Within r2SCAN meta-GGA, a W_Ni substitutional defect at the Σ5 (210)[001] symmetric tilt GB in NiSi₂ (fluorite) (solute swapped for a Ni atom 1.8 Å from the plane of the boundary, one per 1.30 nm² of boundary area) (remark: not checked against measurements) is found to have an energy of the segregated solute minus that of the solute on a substitutional site in bulk NiSi₂ of -0.21 eV.

Within DFT (PBEsol), Sb in place of Si at the coincident-lattice interface between the Si-terminated (111) face of NiSi₂ and the Ti-terminated (111) face of TiN (one solute atom per 0.88 nm², with TiN strained -2.8% and -2.8% to fit a 7:12 surface-cell match at 10.9° rotation) (remark: not checked against measurements; an idealized interface, with no sites tried inside the TiN) is found to have a solute segregation energy to the energetically preferred site from a substitutional site in bulk NiSi₂ (negative if bound) of -0.96 eV.